crystal & space group & case & theory & result \\
\hline
Ga1 Hg3 Sr1 & No. 107 & +1.5% strain along [100], no Poisson relaxation & GGA-PBEsol & density of states within about 0.2 eV of the Fermi level 0.429 states/eV per atom; energy relative to the unstrained cell 1.163 meV/atom; uniaxial stress, positive in tension 0.990 GPa \\
YLuVAsO8 & I-4m2 & - & PET-OMAD-S (machine-learned potential) & volume 13.1 Å³/atom \\